First-principles data

formula; space group; case; theory; hole mass (harmonic mean over directions) [m_e]
HfGe2SiO8; #47; under uniaxial strain of +1.5% in the [001] direction; DFT (LDA); 1.844
ordered CdSe0.5S0.5; #115; [100] axis strained by +2%, remaining dimensions unchanged; DFT-PBE; 0.218